Simulation summary

Crystal  System  Method  Remark  Result
elementary step MoOI<sub>3</sub>* + * → MoI<sub>3</sub>* + O* on Mo(110)  -  rev-vdW-DF2  this method missed its lab check; further bonds break past the saddle  intrinsic activation energy of the surface step, from the adsorbed reactant 0.07 eV
elementary step CH<sub>3</sub>CH<sub>2</sub>C(O)CHCHCHCH* + * → CH<sub>3</sub>CHC(O)CHCHCHCH* + H* on Rh(111)  -  optB88-vdW//rev-vdW-DF2  the same calculation in rev-vdW-DF2 missed its lab check  intrinsic activation energy of the surface step, from the adsorbed reactant 0.45 eV
reaction AlH(acac)* → Al(acac)* + H* on Al/Sc-terminated Al3Sc(111)  acac: acetylacetonate  optB88-vdW//rev-vdW-DF2  the same calculation in rev-vdW-DF2 missed its lab check  intrinsic activation energy of the surface step, from the adsorbed reactant 0.39 eV
the reaction CF4* → CF3* + F* on Ru(0001)  -  rev-vdW-DF2  this method missed its lab check  intrinsic activation energy of the surface step, from the adsorbed reactant 1.60 eV; transition-state energy relative to the gas-phase reactant 1.45 eV
the reaction TiBr* → Ti* + Br* on Si-terminated C49-TiSi2(021) (axes a < c < b)  -  r²SCAN+rVV10//rev-vdW-DF2  the same calculation in rev-vdW-DF2 missed its lab check; the surface itself rearranges  intrinsic activation energy of the surface step, from the adsorbed reactant 1.15 eV
SiHBr<sub>2</sub>(ads) → SiHBr(ads) + Br(ads) on Si-terminated tetragonal MoSi<sub>2</sub>(112)  -  RPBE//rev-vdW-DF2  the saddle is mainly another motion than the bond's breaking  intrinsic activation energy of the surface step, from the adsorbed reactant 0.34 eV
bond-breaking step that turns adsorbed SiH<sub>2</sub>CH<sub>2</sub>CHCH<sub>2</sub> into adsorbed SiHCH<sub>2</sub>CHCH<sub>2</sub> plus hydrogen adatom on Co/Si-terminated CoSi(100)  -  r²SCAN+rVV10//rev-vdW-DF2  the same calculation in rev-vdW-DF2 missed its lab check; the slab's lower magnetic state isn't used; the top lies below the separated reactants or products  intrinsic activation energy of the surface step, from the adsorbed reactant 0.24 eV
CH<sub>3</sub>N* ⟶ CH<sub>3</sub>* + N* at the Si-terminated (011) facet of IrSi (lattice constants b < a < c)  -  rev-vdW-DF2  this method missed its lab check  intrinsic activation energy of the surface step, from the adsorbed reactant 2.08 eV
CHNH* → HCN* + H* on Si-terminated HfSi(210) (b < c < a)  -  optB88-vdW//rev-vdW-DF2  the same calculation in rev-vdW-DF2 missed its lab check  intrinsic activation energy of the surface step, from the adsorbed reactant 1.39 eV
the reaction CH2* → CH* + H* on Si-terminated CoSi2(111) precovered with 16.1 Si per nm²  1.12 nm² cell  RPBE//rev-vdW-DF2  -  intrinsic activation energy of the surface step, from the adsorbed reactant 1.74 eV; reverse barrier referenced to the products adsorbed separately 1.05 eV; transition-state destabilisation relative to the clean surface, both energies referenced to the gas (positive = less stable) 0.63 eV
elementary step COOH* + * → COH* + O* on Ir(111)  -  r²SCAN+rVV10//rev-vdW-DF2  the same calculation in rev-vdW-DF2 missed its lab check  intrinsic activation energy of the surface step, from the adsorbed reactant 1.87 eV